With harmonic transition-state theory on rev-vdW-DF2, we obtain for the reaction Ru(C6H6)* → Ru(cyclo[CCHCHCHCHCH])* + H* on Ru(10-15) (remark: this method missed its lab check on barriers; the barrier may be too low, as DFT didn't follow the whole path) a log10 of the forward rate constant in s⁻¹ (200 °C) of 5.5, a log10 of the forward rate constant in s⁻¹ (300 °C) of 6.8, a log10 of the forward rate constant in s⁻¹ (400 °C) of 7.7 and a log10 of the backward rate constant in s⁻¹ (300 °C, per site at unit coverages) of 5.7.